At the DFT-PBEsol level, monoclinic Nb3AsP2 [Cm] (Cm order with 50% unlike pairs) shows an energy relative to the Cm order with 42% unlike pairs of -0.736 meV/atom.